Simulation summary

DFT-LDA run on Nb5Si3 (P63/mcm), Co_Si, 1 in 12 finished: electronic DOS in a window of about ±0.4 eV centered on the Fermi energy = 0.726 states/eV per atom